[r2SCAN + SOC] B2 YRh, crystal structure from r2SCAN: G/A (ballistic) across (001) = 0.461 ×10¹⁵ S/m², G/A (ballistic) across (110) = 0.495 ×10¹⁵ S/m², G/A (ballistic) across (111) = 0.510 ×10¹⁵ S/m²
[LAK] Y3Rh3Ga8 (space group Immm), r2SCAN structure, axes a < b < c: G/A (ballistic) across (001) = 0.269 ×10¹⁵ S/m², G/A (ballistic) across (100) = 0.390 ×10¹⁵ S/m², G/A (ballistic) across (010) = 0.412 ×10¹⁵ S/m², G/A (ballistic) across (110) = 0.396 ×10¹⁵ S/m², G/A (ballistic) across (101) = 0.387 ×10¹⁵ S/m², G/A (ballistic) across (011) = 0.373 ×10¹⁵ S/m²
[r2SCAN + SOC] Y3Pt2Ga9 (space group Immm), structure optimized with r2SCAN, axes chosen so that c > b > a: G/A (ballistic) across (001) = 0.243 ×10¹⁵ S/m², G/A (ballistic) across (100) = 0.426 ×10¹⁵ S/m², G/A (ballistic) across (010) = 0.371 ×10¹⁵ S/m², G/A (ballistic) across (110) = 0.421 ×10¹⁵ S/m², G/A (ballistic) across (101) = 0.410 ×10¹⁵ S/m², G/A (ballistic) across (011) = 0.345 ×10¹⁵ S/m²
[DFT-PBEsol] LaAuIn (space group P-62m), crystal structure from r2SCAN: G/A (ballistic) across (0001) = 0.378 ×10¹⁵ S/m², G/A (ballistic) across (10-10) = 0.201 ×10¹⁵ S/m², G/A (ballistic) across (11-20) = 0.200 ×10¹⁵ S/m², G/A (ballistic) across (10-11) = 0.348 ×10¹⁵ S/m²
[DFT-r2SCAN] Ru9Zn7Sb8 (space group Fm-3m), crystal structure from r2SCAN: G/A (ballistic) across (001) = 0.195 ×10¹⁵ S/m², G/A (ballistic) across (110) = 0.191 ×10¹⁵ S/m², G/A (ballistic) across (111) = 0.195 ×10¹⁵ S/m²
[DFT-r2SCAN] Zr4Al3 (space group P6/mmm) (remark: not checked against measurements): G/A (ballistic) across (0001) = 0.494 ×10¹⁵ S/m², G/A (ballistic) across (10-10) = 0.340 ×10¹⁵ S/m², G/A (ballistic) across (11-20) = 0.337 ×10¹⁵ S/m², G/A (ballistic) across (10-11) = 0.477 ×10¹⁵ S/m², mean ballistic G/A, averaged over all planes = 0.435 ×10¹⁵ S/m²
[DFT-PBEsol] cubic Laves phase Al2La (space group Fd-3m), crystal structure from r2SCAN: G/A (ballistic) across (001) = 0.476 ×10¹⁵ S/m², G/A (ballistic) across (110) = 0.466 ×10¹⁵ S/m², G/A (ballistic) across (111) = 0.476 ×10¹⁵ S/m²
[DFT-r2SCAN] Mo2Ni6P3 (space group Pmmn), relaxed using the r2SCAN functional, a the shortest axis and b the longest: G/A (ballistic) across (001) = 0.320 ×10¹⁵ S/m², G/A (ballistic) across (100) = 0.402 ×10¹⁵ S/m², G/A (ballistic) across (010) = 0.287 ×10¹⁵ S/m², G/A (ballistic) across (110) = 0.396 ×10¹⁵ S/m², G/A (ballistic) across (101) = 0.387 ×10¹⁵ S/m², G/A (ballistic) across (011) = 0.319 ×10¹⁵ S/m²